{"compound": "zinc-blende SiGe", "space_group": "F-43m", "system": "Au on Si's site, an ordered alloy, in its lowest form at each charge", "method": "HSE06", "remark": "the spin is unsure; not checked against measurements", "P_min (q = -1, E_F at VBM), lowest principal value of the elastic dipole tensor P_ij (P > 0 for expansion) [eV]": -6.1, "middle of the three eigenvalues of the elastic dipole P, charge state q = -1, Fermi level pinned at the VBM, P > 0 for expansion [eV]": 7.1, "largest principal value of the elastic dipole tensor in charge state -1 with the Fermi level at the VBM (positive for lattice expansion) [eV]": 7.1}
{"compound": "zinc-blende GaAs", "space_group": "F-43m", "system": "Au on Ga's site, in its lowest form at each charge", "method": "HSE06", "P_min (q = -1, E_F at VBM), lowest principal value of the elastic dipole tensor P_ij (P > 0 for expansion) [eV]": -1.8, "middle of the three eigenvalues of the elastic dipole P, charge state q = -1, Fermi level pinned at the VBM, P > 0 for expansion [eV]": 3.6, "largest principal value of the elastic dipole tensor in charge state -1 with the Fermi level at the VBM (positive for lattice expansion) [eV]": 3.6}
{"compound": "C-type O3Y2", "system": "bismuth replacing yttrium, minimum-energy configuration at every charge state", "method": "DD-r²SCAN", "remark": "not checked against measurements", "minimum principal component of the elastic dipole tensor for q = 0 (positive = expansive) [eV]": 4.4, "P_2 (q = 0), elastic dipole tensor eigenvalue with P_1 ≤ P_2 ≤ P_3 (positive for expansion) [eV]": 4.4, "elastic dipole tensor, max. principal value (q = 0, > 0 for expansion) [eV]": 5.0}
{"compound": "theta-NTa", "system": "nickel-vacancy pair (Ni_{Ta}–V_{Ta}), most stable configuration on the diffusion path", "method": "PBEsol", "remark": "a rival form or path lies close; not checked against measurements", "lowest principal value of the force dipole tensor (positive when it dilates the crystal) [eV]": -17.6, "middle principal value of the elastic dipole tensor P_ij (positive = expands the crystal) [eV]": -6.3, "largest eigenvalue of the defect force-dipole tensor (positive when the defect expands the lattice) [eV]": -6.3}
{"compound": "wurtzite BeO", "space_group": "P6_3mc", "system": "boron-vacancy pair (B_{Be}–V_{Be}), minimum-energy configuration at every charge state", "method": "DD-r²SCAN", "remark": "not checked against measurements", "minimum principal component of the elastic dipole tensor for q = 0 (positive = expansive) [eV]": -3.5, "P_2 (q = 0), elastic dipole tensor eigenvalue with P_1 ≤ P_2 ≤ P_3 (positive for expansion) [eV]": 1.5, "elastic dipole tensor, max. principal value (q = 0, > 0 for expansion) [eV]": 1.9}
{"compound": "beta-Ga2O3", "space_group": "C2/m", "system": "Be on Ga's site next to Cl on O's site, in its lowest form at each charge", "method": "DD-r²SCAN", "remark": "the spin is unsure; not checked against measurements", "P_min (q = +2, E_F at VBM), lowest principal value of the elastic dipole tensor P_ij (P > 0 for expansion) [eV]": -5.9, "middle of the three eigenvalues of the elastic dipole P, charge state q = +2, Fermi level pinned at the VBM, P > 0 for expansion [eV]": 4.7, "largest principal value of the elastic dipole tensor in charge state +2 with the Fermi level at the VBM (positive for lattice expansion) [eV]": 17.0}
{"compound": "Si2N2O", "space_group": "Cmc21", "system": "C on N's site next to a vacancy of N, in the lowest form on its migration path", "method": "PBEsol", "remark": "a rival form or path lies close; not checked against measurements", "minimum principal component of the elastic dipole tensor for q = 0 (positive = expansive) [eV]": -5.3, "P_2 (q = 0), elastic dipole tensor eigenvalue with P_1 ≤ P_2 ≤ P_3 (positive for expansion) [eV]": 1.1, "elastic dipole tensor, max. principal value (q = 0, > 0 for expansion) [eV]": 7.6}
{"compound": "zinc-blende ZnSe", "space_group": "F-43m", "system": "P on Se's site, in its lowest form at each charge", "method": "DD-r²SCAN", "remark": "not checked against measurements", "minimum principal component of the elastic dipole tensor for q = 0 (positive = expansive) [eV]": -4.3, "P_2 (q = 0), elastic dipole tensor eigenvalue with P_1 ≤ P_2 ≤ P_3 (positive for expansion) [eV]": -0.1, "elastic dipole tensor, max. principal value (q = 0, > 0 for expansion) [eV]": -0.1}